Calculated properties

MgCd4O5 in I-4 / r²SCAN shifted to the HSE06 gap / refractive index at 589 nm (across c): 2.23 / refractive index at 589 nm (along c): 2.26
manganese monouranate in Cmmm / r²SCAN+U shifted to the HSE06 gap / refractive index at 589 nm (along a): 2.56 / refractive index at 589 nm (along b): 3.14 / refractive index at 589 nm (along c): 2.87
CsLi2TeCl in I4mm / r²SCAN+rVV10 shifted to the HSE06 gap / refractive index at 589 nm (across c): 2.00 / refractive index at 589 nm (along c): 2.02
CsPbI₂Cl in P4/mmm / r²SCAN+rVV10 shifted to the HSE06 gap / refractive index at 589 nm (across c): 2.73 / refractive index at 589 nm (along c): 2.12
Li4SmY3S8 in R-3m / r²SCAN shifted to the HSE06 gap / refractive index at 589 nm (across c): 2.48 / refractive index at 589 nm (along c): 2.37
YbSiF7 in P21 / r²SCAN shifted to the HSE06 gap / refractive index at 589 nm (at 32° from a): 1.39 / refractive index at 589 nm (along b): 1.40 / refractive index at 589 nm (at 44° from c): 1.41
C₉H₉NO₂S in P1̄ / r²SCAN+rVV10 shifted to the HSE06 gap / refractive index at 589 nm (at 38° from c): 1.56 / refractive index at 589 nm (at 9° from b): 1.83 / refractive index at 589 nm (at 40° from a): 1.90
CsLi2SeBr in I4mm / r²SCAN+rVV10 shifted to the HSE06 gap / refractive index at 589 nm (across c): 1.93 / refractive index at 589 nm (along c): 1.94
Tl₂PuI₄Br₂ in C2/m / r²SCAN+rVV10 shifted to the HSE06 gap / refractive index at 589 nm (at 13° from a): 2.28 / refractive index at 589 nm (along b): 2.31 / refractive index at 589 nm (at 25° from c): 2.56
Ga₂CrPuO₈ in Cmmm / r²SCAN shifted to the HSE06 gap / refractive index at 589 nm (along a): 2.86 / refractive index at 589 nm (along b): 2.36 / refractive index at 589 nm (along c): 2.93
scheelite-type holmium vanadate / r²SCAN shifted to the HSE06 gap / refractive index at 589 nm (across c): 2.28 / refractive index at 589 nm (along c): 2.15
BiCdO₂Br in P2₁/m / r²SCAN+rVV10 shifted to the HSE06 gap / refractive index at 589 nm (at 27° from a): 2.20 / refractive index at 589 nm (along b): 2.23 / refractive index at 589 nm (at 16° from c): 2.29
BiAuSeS in R3m / r²SCAN shifted to the HSE06 gap + SOC / refractive index at 589 nm (across c): 4.08 / refractive index at 589 nm (along c): 4.43
RbAtBr₂ in R3̄m / r²SCAN+rVV10 shifted to the HSE06 gap / refractive index at 589 nm (across c): 1.56 / refractive index at 589 nm (along c): 2.28
C₁₄H₁₆CoO₉ in P1̄ / r²SCAN+rVV10 shifted to the HSE06 gap / refractive index at 589 nm (at 50° from a): 1.51 / refractive index at 589 nm (at 43° from b): 1.80 / refractive index at 589 nm (at 32° from c): 1.92
KZnPdCl₆ in C2 / r²SCAN+rVV10 shifted to the HSE06 gap / refractive index at 589 nm (along b): 1.95 / refractive index at 589 nm (at 25° from a): 1.96 / refractive index at 589 nm (at 22° from c): 2.10
C30H44S4 in P-1 / r²SCAN+rVV10 shifted to the HSE06 gap / refractive index at 589 nm (at 48° from c): 1.63 / refractive index at 589 nm (at 36° from b): 1.90 / refractive index at 589 nm (at 42° from a): 2.02
NbSeBr3 in P2/c / r²SCAN+rVV10 shifted to the HSE06 gap / refractive index at 589 nm (along b): 2.47 / refractive index at 589 nm (at 40° from a): 2.61 / refractive index at 589 nm (at 31° from c): 3.12
scandium tungstate in Pbcn / r²SCAN shifted to the HSE06 gap / refractive index at 589 nm (along a): 1.81 / refractive index at 589 nm (along b): 1.82 / refractive index at 589 nm (along c): 1.81
C₂H₄N₈O₆ in P1̄ / r²SCAN+rVV10 shifted to the HSE06 gap / refractive index at 589 nm (at 18° from c): 1.67 / refractive index at 589 nm (at 36° from b): 1.77 / refractive index at 589 nm (at 38° from a): 1.86
RbK3Cd2Pb2 in Pm / r²SCAN shifted to the HSE06 gap + SOC / refractive index at 589 nm (at 52° from c): 3.68 / refractive index at 589 nm (along b): 3.42 / refractive index at 589 nm (at 38° from a): 2.21
Rb₃AcNb₂O₈ in P3̄m1 / r²SCAN shifted to the HSE06 gap / refractive index at 589 nm (across c): 1.77 / refractive index at 589 nm (along c): 1.83
Cs₂CuVS₄ in Fddd / r²SCAN+rVV10 shifted to the HSE06 gap / refractive index at 589 nm (along a): 2.63 / refractive index at 589 nm (along b): 2.32 / refractive index at 589 nm (along c): 2.28
Rb₂Ag₂PaSe₄ in C2/m / r²SCAN+rVV10 shifted to the HSE06 gap / refractive index at 589 nm (nearly perpendicular to the ab plane): 2.33 / refractive index at 589 nm (at 3° from b): 2.47 / refractive index at 589 nm (at 7° from a): 2.54
Rb₂LaYSe₄ in P2/m / r²SCAN+rVV10 shifted to the HSE06 gap / refractive index at 589 nm (perpendicular to the ab plane): 2.29 / refractive index at 589 nm (along b): 2.43 / refractive index at 589 nm (along a): 2.44
NiFe2(PO4)2 in P21 / r²SCAN+U shifted to the HSE06 gap / refractive index at 589 nm (at 37° from a): 1.75 / refractive index at 589 nm (at 36° from c): 1.79 / refractive index at 589 nm (along b): 1.79
PdCl5 in P-1 / r²SCAN+rVV10 shifted to the HSE06 gap / refractive index at 589 nm (at 39° from a): 2.55 / refractive index at 589 nm (at 50° from c): 2.28 / refractive index at 589 nm (at 40° from c): 2.92
SnSi₂S₆ in C2/c / r²SCAN shifted to the HSE06 gap / refractive index at 589 nm (nearly perpendicular to the ab plane): 2.39 / refractive index at 589 nm (along b): 2.45 / refractive index at 589 nm (at 4° from a): 2.54
Sn₂Sb₂Se₅ in P3̄m1 / r²SCAN+rVV10 shifted to the HSE06 gap / refractive index at 589 nm (across c): 4.62 / refractive index at 589 nm (along c): 6.33
Na₂InF₅ in Cmcm / r²SCAN shifted to the HSE06 gap / refractive index at 589 nm (along a): 1.35 / refractive index at 589 nm (along b): 1.35 / refractive index at 589 nm (along c): 1.37
Na2Si2O5 in Pna21 / r²SCAN shifted to the HSE06 gap / refractive index at 589 nm (along a): 1.51 / refractive index at 589 nm (along b): 1.53 / refractive index at 589 nm (along c): 1.51; vs experiment: Na2Si2O5 (amorphous): refractive index 1.51 (at 546.1 nm); Na2Si2O5 (orthorhombic, Pbcn): refractive index 1.5 (at 589 nm, lower of two listed indices)
C₇H₁₆AgB₁₁N₄ in P1̄ / r²SCAN+rVV10 shifted to the HSE06 gap / refractive index at 589 nm (at 24° from b): 1.73 / refractive index at 589 nm (at 21° from a): 1.76 / refractive index at 589 nm (at 47° from c): 1.79